{"formula": "Cu-Al compound Cu2Al3", "sg": "P-3m1, no. 164", "case": "Sc-on-Cu substitution (ScCu), 1 in every 18 substituted", "xc": "AM05", "density of states within about 0.4 eV of the Fermi energy [states/eV per atom]": 0.331}
{"formula": "Ge1 Sn1 Sr2 Zn2(11-20) surface", "sg": "P-6m2, no. 187", "case": "t_film = 8.9 Å", "xc": "HSE12", "remark": "doubtful: this k-mesh is coarse for a metal", "CBM depth below vacuum [eV]": 2.95}
{"formula": "cesium potassium oxide CsKO2", "sg": "C2/c, no. 15", "xc": "TASK", "calculated maximum bandgap in the neighbourhood of the Fermi energy [eV]": 4.255, "calculated HOMO-LUMO energy gap ΔEHL [eV]": 4.255}
{"formula": "lithium strontium niobium oxide LiSr3NbO6", "sg": "R-3c, no. 167", "case": "Pt-on-Li substitution (PtLi), 1 in every 4 substituted", "xc": "r²SCAN", "calculated maximum bandgap in the neighbourhood of the Fermi energy [eV]": 1.368, "calculated HOMO-LUMO energy gap ΔEHL [eV]": 1.368}
{"formula": "potassium zinc antimonide K4ZnSb2", "sg": "R-3m, no. 166", "xc": "HISS+SOC", "calculated VBM–CBM gap [eV]": 1.50}
{"formula": "Ni-Ag-Cu compound NiAg2Cu4", "sg": "I4mm, no. 107", "case": "(100) facet, t_film = 4.1 Å", "xc": "HSE06", "magnetic moment [μ_B/atom]": 0.10}
{"formula": "Zr-Fe-Co compound ZrFeCo4", "sg": "F-43m, no. 216", "xc": "r2SCAN+rVV10", "highest spin magnetic moment among all atomic sites [μB]": 3.097}
{"formula": "La-Ir-Zn compound LaIrZn", "sg": "P-6m2, no. 187", "case": "(11-20) facet, t_film = 6.5 Å", "xc": "r²SCAN", "calculated VBM–CBM gap [eV]": 0.00}